CdHgZn3S5 (space group R3m), -1.5% biaxial strain in the (11-20) plane
functional: DFT (PBEsol)
direction-averaged hole mass mh (harmonic mean): 0.395 m₀
E_strained − E_unstrained: 3.574 meV/atom
average of the two in-plane principal stresses (tension taken as positive): -1.643 GPa

SrPbZr₂O₆ (space group #121), biaxially strained by +1.5% in the (001) plane
functional: DFT (PBEsol)
direction-averaged hole mass mh (harmonic mean): 1.632 m₀
E_strained − E_unstrained: 5.235 meV/atom
average of the two in-plane principal stresses (tension taken as positive): 3.988 GPa